DFT results

Hf2NiAl3 in R-3m by r2SCAN => modulus of rigidity 104 GPa, Young's modulus 251 GPa
CaMgNi4 in F-43m by r2SCAN => modulus of rigidity 56 GPa, Young's modulus 145 GPa